DFT results

LaCu2Al3 (space group P6/mmm, #191) by LDA → electronic DOS in a window of about ±0.4 eV centered on the Fermi energy 0.338 states/eV per atom
SrMg2Zn2 (space group I4/mmm, #139) by r2SCAN → lattice constant a 4.459 Å, cell length c 12.08 Å
KNaCd2Sb2 (space group P-3m1, #164), (11-20) facet, 7.2 Å slab by LDA → electronic DOS in a window of about ±0.2 eV centered on the Fermi energy 0.069 states/eV per atom
TiPdIn (space group P-62m, #189) by vdW-DF → calculated bandgap 0.00 eV